Computed values

With r²SCAN with HSE06 band edges, we obtain for GaN(10$\bar{1}$0) contacted by TaNi$_3$ (remark: this method failed its lab check) a Schottky barrier Φ$_n$ of 0.87 eV and a Schottky barrier Φ$_p$ of 2.28 eV.

With r²SCAN+rVV10 with HSE06 band edges, we obtain for a RuAl(110) contact to single-layer InSe (remark: the sheet didn't stay whole; this method failed a lab check: a barrier's change between two contacts, against spectra) a Schottky barrier Φ$_n$ of 0.963 eV and a Schottky barrier Φ$_p$ of 1.449 eV.

With r²SCAN+rVV10 with HSE06 band edges, we obtain for the TaN(10$\bar{1}$1) [P$\bar{6}$2m]/BaSb$_2$O$_6$(10$\bar{1}$2) interface (remark: this method failed a lab check: a barrier's change between two metals on one substrate) a Schottky barrier Φ$_n$ of 0.09 eV and a Schottky barrier Φ$_p$ of 4.78 eV.

Calculations on rock salt-structured BaO(110) with a Pd(111) overlayer with r²SCAN+rVV10 with HSE06 band edges yield a Schottky barrier Φ$_n$ of 1.46 eV.

Calculations on GaN(0001) contacted by CuSe$_2$ with r²SCAN with HSE06 band edges (remark: this method failed its lab check) yield a Schottky barrier Φ$_n$ of 0.69 eV and a Schottky barrier Φ$_p$ of 2.46 eV.

With r²SCAN with HSE06 band edges, we obtain for Si(110) contacted by Gd$_3$Si$_5$, with Ga segregated at the interface (remark: this method failed its lab check; 4f levels left out) a Schottky barrier Φ$_n$ of 0.62 eV and a Schottky barrier Φ$_p$ of 0.50 eV.

With r²SCAN with HSE06 band edges, we obtain for In$_2$AsP(001) contacted by Cd (remark: this method failed a lab check: a barrier's change between two contacts on one III–V crystal; this method failed a lab check: a barrier's change between two nitrides or other such compounds on Si or Ge) a Schottky barrier Φ$_n$ of 0.22 eV and a Schottky barrier Φ$_p$ of 0.53 eV.

With r²SCAN with HSE06 band edges, we obtain for ZrSi2 on InGaP2(110) (remark: this method failed a lab check: a barrier's change between two contacts on one III–V crystal; this method failed a lab check: a barrier's change between two nitrides or other such compounds on Si or Ge) a Schottky barrier Φ$_n$ of 0.70 eV and a Schottky barrier Φ$_p$ of 1.03 eV.

Calculations on HfGa3 on Cd2SeTe(110) with r²SCAN with HSE06 band edges (remark: this method failed its lab check) yield a Schottky barrier Φ$_n$ of -0.14 eV and a Schottky barrier Φ$_p$ of 1.24 eV.

Calculations on O_As substitutional defect at the interface between Pt(001) and GaAs(001) (1.56×10¹⁴ cm⁻²) with hybrid DFT (HSE06) (remark: a lone dopant may differ; an idealized interface; the same calculation in r2SCAN failed its lab check on Si and Ge) yield an electron SBH of 0.57 eV and a valence-band Schottky barrier of 0.78 eV.

Calculations on TiPt8 on SiGe(001) with r²SCAN with HSE06 band edges (remark: this method failed its lab check) yield a Schottky barrier Φ$_n$ of 0.92 eV and a Schottky barrier Φ$_p$ of 0.11 eV.

With r²SCAN with HSE06 band edges, we obtain for ZnO(10$\bar{1}$0) contacted by BaGe (remark: this method failed its lab check) a Schottky barrier Φ$_n$ of -0.43 eV and a Schottky barrier Φ$_p$ of 2.93 eV.

Calculations on Ca(001) on AlN(10−10) (wurtzite structure) with r²SCAN+rVV10 with HSE06 band edges yield a Schottky barrier Φ$_n$ of 2.12 eV.

Calculations on 6H-SiC(0001) contacted by Mg with r²SCAN with HSE06 band edges (remark: this method failed its lab check) yield a Schottky barrier Φ$_n$ of 0.78 eV and a Schottky barrier Φ$_p$ of 2.13 eV. As measured, Mg on SiC (6H) has a Schottky barrier for electrons of 0.3 eV (n-type, Si-face, I-V).

Calculations on ZrO$_2$(001) (tetragonal zirconia type) with a Rh(001) overlayer with r²SCAN+rVV10 with HSE06 band edges yield a Schottky barrier Φ$_n$ of 1.83 eV.

With r²SCAN+rVV10 with HSE06 band edges, we obtain for the TiSb$_2$(110)/CuAlTe$_2$(001) interface (remark: this method failed a lab check: a barrier's change between two metals on one substrate) a Schottky barrier Φ$_n$ of 1.35 eV and a Schottky barrier Φ$_p$ of 0.77 eV.